Simulation summary

crystal & space group & system & method & remark & result \\
\hline
Ba2HfSTe2Se & Immm & +0.8% biaxial strain in the (010) plane & GLLB-SC & - & calculated E$_{g}$ 0.96 eV \\
MnCoGa & I4mm, #107 & - & WC & - & electronic density of states near the Fermi level (within about 0.2 eV) 0.981 states/eV per atom; mean Fermi velocity ⟨v$_{F}$⟩ 2.323 10⁵ m/s; degree of spin polarisation around E$_{F}$ -47.21 %; highest spin magnetic moment among all atomic sites 2.844 μ_B \\
Nb$_{5}$Fe$_{4}$Au & P4/mmm, #123 & - & DFT-PBEsol & - & average volume per atom 14.6 Å3/atom \\
NbV$_{2}$CrN$_{4}$ & Cmmm, #65 & - & DFT (LDA) & doubtful: it includes the strain energy of another functional's geometry & formation energy from the elements -1.08 eV per atom \\
CsIBr6 & R-3 & - & PET-MAD-S 1.6 (machine-learned potential) & without LO-TO splitting & top zone-centre optical mode 197 cm⁻¹ \\
Ge2STe & Pmc21 & - & SevenNet-l3i5 (machine-learned potential) & doubtful: it relaxed to a cell whose proportions differ from the given one's by over 8% & formation energy from the elements -0.13 eV per atom \\
Li$_{2}$SnTe$_{3}$ & Cc, #9 & - & DFT-PBEsol & - & orientationally averaged effective hole mass (harmonic average) 0.388 m_e; energy relative to the Imm2 ordering -5.144 meV atom⁻¹ \\
RuPd3Ge4 & Pm & - & DFT (r2SCAN) & - & electronic density of states near the Fermi level (within about 0.2 eV) 0.336 states/eV per atom \\
scandium monobismuthide (ScBi) & R-3m, #166 & lattice parameters set to AmBi values & DFT (LDA) & - & electronic density of states near the Fermi level (within about 0.4 eV) 0.279 states/eV per atom \\
V$_{3}$Cr$_{3}$Ge$_{2}$ & R32, #155 & +1.6% biaxial strain parallel to (0001) & DFT (r2SCAN) & - & average volume per atom 12.7 Å3/atom \\
Sr2AlNbO6 & Fm-3m & +1.2% uniaxial strain along [111] & DD-RSH-CAM & - & calculated E$_{g}$ 5.89 eV \\
CsScTe$_{2}$ & P6$_{3}$/mmc, #194 & - & GW (G0W0 from HSE06) & - & calculated minimum direct band gap 2.690 eV \\